crystal  symmetry  system  method  remark  log10 of the nitrogen solubility (atoms per host atom) at 100 °C  log10 of the nitrogen solubility (atoms per host atom) at 400 °C  log10 of the nitrogen solubility (atoms per host atom) at 800 °C
TiSi2  Fddd  interstitial N, under 1 bar of N2, if no compound forms  RPBE on rescaled r2SCAN geometries  not checked against measurements  -18.9  -12.6  -9.6